Calculated properties

out-diffusion of phosphorus at the stepped (211) surface of iridium, phosphorus at 1.4 atoms per nm², moving from its lowest energy minimum at depths of 2.15 to 4.3 Å to its lowest at depths up to 2.15 Å
functional: BEEF-vdW on rescaled rev-vdW-DF2 geometries
remark: not checked against measurements; metastable, as a structure with a displaced host atom lies over 1 eV lower; the saddle leads to a state with a displaced host atom; not the effective barrier, as the route passes a lower minimum that would trap the atom
saddle-point energy relative to the initial site, ZPE not included: 0.13 eV

an SnS-type monolayer of PbGeS2 (Ge and S above, Pb and S below), relaxed from a polar start
functional: HSE06 on r2SCAN+rVV10 geometries
remark: not checked against measurements; another form is lower than the polar one
valence band maximum relative to the vacuum above, at 0.80 of the way from Γ to X: -5.666 eV
conduction band minimum at Y relative to the top vacuum level: -3.829 eV